DFT results

| Formula | Space group | Method | a [Å] | Lattice constant c [Å] |
|---|---|---|---|---|
| ordered MoS1.5Te0.5 | P3m1, No. 156 | rVV10 | 3.306 | 12.86 |